First-principles data

Pb8SnSiGe2 (I4/mmm) / r2SCAN / atomic volume 31.3 Å³/atom